{"formula": "Y8RhPd2", "sg": "C2/m", "xc": "r²SCAN", "states at the Fermi level per eV per atom of its element (Y 4d)": 0.91, "states at the Fermi level per eV per atom of its element (Rh 4d)": 0.25, "states at the Fermi level per eV per atom of its element (Pd 4d)": 0.17}
{"formula": "Sr2Fe2Ge2C", "sg": "C2/m", "xc": "r²SCAN", "mean Bader charge (Sr) [e]": 1.39, "mean Bader charge (Fe) [e]": 0.21, "mean Bader charge (Ge) [e]": -0.94, "mean Bader charge (C) [e]": -1.31}